Computed values

Task: estimate the HSE06 hybrid DFT result for BiCuO2 [R-3m].
Answer: cell volume per atom 17.2 Å^3/atom

Q: What does DFT (PBEsol) give for Ti2Cd [I4/mmm]?
A: The ω_log is 22.6 meV, the λ_L (clean limit) is 69 nm, the clean-limit coherence length is 809 nm and the electron–phonon coupling constant times mean square phonon energy is 260 meV².

Task: estimate the r2SCAN meta-GGA result for Hf3Ni3Sb4 [I-43d].
Answer: density 10.76 g cm⁻³, ΔE vs. competing phases 47 meV/atom and crystal binding energy relative to isolated atoms 4.93 eV/atom

Task: estimate the r2SCAN meta-GGA result for NaZnSb [P4/nmm].
Answer: density 4.80 g cm⁻³, ΔE vs. competing phases 9 meV/atom and crystal binding energy relative to isolated atoms 2.11 eV/atom

Task: estimate the r2SCAN meta-GGA result for HgAs2 [I4122, no. 98].
Answer: E_f 0.03 eV/atom

Q: What does GW (G0W0@r2SCAN) give for lithium zinc vanadate [Pc, no. 7]?
A: The calculated band gap is 5.72 eV.

Q: What does r2SCAN meta-GGA give for Nd3Gd(BO3)4 [P1]?
A: The cell volume per atom is 12.1 Å^3/atom.

Task: estimate the r2SCAN, from the optical spectrum result for In3NbS2 [P-6m2].
Answer: Drude plasma frequency 6.03 eV

Task: estimate the r2SCAN meta-GGA result for KSr2Ca2Ta3S12 [I-42d, no. 122].
Answer: magnetic moment 0.00 μ_B/atom

Task: estimate the r2SCAN meta-GGA result for Al5AsO9 [Cmc21, no. 36].
Answer: calculated band gap 4.98 eV

Task: estimate the r2SCAN+rVV10 result for GaAsBr [P-3m1].
Answer: density 4.57 g cm⁻³, ΔE vs. competing phases 39 meV/atom and crystal binding energy relative to isolated atoms 3.09 eV/atom

Q: What does Boltzmann equation in PET-MAD, on a structure that the potential relaxed and DFT didn't give for β-antimony tetroxide (temperature: 300)?
A: The fractional contribution of the wave-like channel to κ_ph at T = 300 K from the BTE using a machine-learning potential (MLP) is 3 %, the Γ_4ph/Γ_total of heat-carrying modes (300 K, BTE, ML potential) is 6 % and the Λ_50 at 300 K (phonon BTE, MLIP) is 42.1 nm.